With PET-OMAD-S (machine-learned potential), we obtain for Ti2NSb (P63/mmc) an atomic volume of 14.1 Å^3/atom.
Calculations on Pt2Au3 (R-3m) with PET-OMAD-S (machine-learned potential) yield an atomic volume of 16.1 Å^3/atom.
Calculations on AgBO2 (C2/c) with r2SCAN yield an atomic volume of 12.2 Å^3/atom.
With HSE06, we obtain for NiCoB2 (C2/m) an atomic volume of 7.7 Å^3/atom.
With r2SCAN, we obtain for Zn3STe2 (Cc) an atomic volume of 25.2 Å^3/atom.
With PET-MAD-S 1.6 (machine-learned potential), we obtain for InCu8 (Immm) an atomic volume of 12.5 Å^3/atom.
With r2SCAN, we obtain for ordered InGa0.5Al0.5S3 (C2/c) an atomic volume of 23.1 Å^3/atom.
Calculations on ordered PbS0.6Se0.4 (C2/m) with PET-OMat-S (machine-learned potential) yield an atomic volume of 28.2 Å^3/atom.
Calculations on Cu5Co (Pm) with r2SCAN yield an atomic volume of 11.4 Å^3/atom.
With PBEsol, we obtain for B3InSb3As (Pmm2) an atomic volume of 20.2 Å^3/atom.
With PBEsol, we obtain for Au6GeBi2 (P-3m1) an atomic volume of 20.2 Å^3/atom.
Calculations on Pd2Ag6Ru (Immm) with PBEsol yield an atomic volume of 15.8 Å^3/atom.
With PBEsol, we obtain for Na3Sr3Sb2Bi (P-62m) an atomic volume of 31.5 Å^3/atom.
Calculations on WTiGe2Si2 (F222) with HISS yield an atomic volume of 14.3 Å^3/atom.
Calculations on Sc6AsS5 (C2/m) with SevenNet-0 (machine-learned potential) yield an atomic volume of 18.3 Å^3/atom.
With r2SCAN-L, we obtain for W6Si3CN2 (P2) an atomic volume of 13.0 Å^3/atom.